{"formula": "gas-phase reaction TeHPh → Te + C6H6", "xc": "transition-state theory on ωB97M(2)//PBE0-D3(BJ)", "remark": "not checked against measurements; the products need a change of spin", "log10 of the high-pressure rate constant in s⁻¹ (200 °C)": -2.5, "log10 of the high-pressure rate constant in s⁻¹ (300 °C)": 0.2, "log10 of the high-pressure rate constant in s⁻¹ (400 °C)": 2.1}